Calculated properties

Ge2 Hf1 Te5 (Cmcm) by r2SCAN+rVV10, averaged at 300 K => mean hole effective mass mh* 0.24 mₑ
BaPb3SnS5 (R3m) by r2SCAN+rVV10, averaged at 300 K => mean hole effective mass mh* 0.36 mₑ